CoTi2S4 [C2/m] by r2SCAN → density 4.12 g/cm³, energy above competing phases -4 meV/atom, cohesive energy 5.04 eV/atom, states at Fermi level 0.38 per eV per atom
vacancy-ordered double perovskite cesium chlorostannate by optB86b-vdW → density 3.62 g/cm³, energy above competing phases -91 meV/atom
Ta5Si4 [P6/mmm] by r2SCAN → density 12.13 g/cm³, energy above competing phases 221 meV/atom, cohesive energy 6.89 eV/atom, states at Fermi level 0.58 per eV per atom
CsPt2Ga2 [I4/mmm] by r2SCAN → density 8.25 g/cm³, cohesive energy 3.95 eV/atom, states at Fermi level 0.48 per eV per atom
monoclinic V4CoOsBe2 [Pm] by r2SCAN → density 8.42 g/cm³, cohesive energy 5.10 eV/atom, states at Fermi level 0.59 per eV per atom
hexagonal tungsten silicide by r2SCAN → density 9.96 g/cm³, energy above competing phases 72 meV/atom, cohesive energy 6.01 eV/atom; vs measured: density = 10.12 g/cm³ (CrSi2 type (C40), X-ray density)
rhombohedral CaC2O5 [R-3c] by r2SCAN → density 3.09 g/cm³, energy above competing phases 414 meV/atom, cohesive energy 5.54 eV/atom
triclinic lithium orthoantimonate (Li3SbO4) [P-1] by r2SCAN → density 4.57 g/cm³, energy above competing phases 40 meV/atom, cohesive energy 4.31 eV/atom
rhombohedral MnVF6 [R-3] by r2SCAN → density 3.54 g/cm³, energy above competing phases -19 meV/atom, cohesive energy 4.73 eV/atom
monoclinic KBiO2 [Pm] by rev-vdW-DF2 → density 6.11 g/cm³
tetragonal Rb2SrTa2O7 [I4/mmm] by r2SCAN → density 6.74 g/cm³, energy above competing phases -65 meV/atom, cohesive energy 6.24 eV/atom
monoclinic PdICl [P2_1/c] by rev-vdW-DF2 → density 5.45 g/cm³, energy above competing phases -1 meV/atom
Li13Al2Si3 [P-3m1] by PBE → density 1.39 g/cm³, energy above competing phases 8 meV/atom, cohesive energy 2.53 eV/atom, states at Fermi level 0.20 per eV per atom
tetragonal RbFeBr2F [I4/mmm] by r2SCAN → density 2.91 g/cm³, cohesive energy 3.48 eV/atom
cubic CsCdCl3 [Pm-3m] by r2SCAN → density 4.02 g/cm³, energy above competing phases -20 meV/atom, cohesive energy 2.92 eV/atom; vs measured: CsCdCl3 (P63/mmc): density = 3.96 g/cm³ (single crystal, measured density)
orthorhombic GaTeBr [Pnnm] by PBE → density 4.19 g/cm³, energy above competing phases -37 meV/atom, cohesive energy 2.74 eV/atom; vs measured: GaTeBr (phase not stated): density = 4.83 g/cm³